Simulation summary

We ran DFT (r2SCAN) on K2MgSn [P6_3/mmc] and found that its bulk modulus is 15 GPa.
We ran DFT (r2SCAN) on NiO6Si2 [P4_2/mnm] and found that its bulk modulus is 289 GPa.
When Ba2CaIrO6 [Fm-3m] is calculated with DFT (r2SCAN), the bulk modulus is 122 GPa.
When Mn5Sn [P-62m] is calculated with DFT (r2SCAN), the bulk modulus is 75 GPa.
We ran DFT (PBEsol) on AsC5Mn2Ti4 [P6_3/mmc] and found that its bulk modulus is 243 GPa.
We ran DFT (r2SCAN) on Re4OsC [R-3m] and found that its bulk modulus is 399 GPa.
We ran r2SCAN+D4 on S53W26 [P1] and found that its bulk modulus is 48 GPa.
We ran DFT (r2SCAN) on Cm2Zr2O7 [Fd-3m] and found that its bulk modulus is 175 GPa.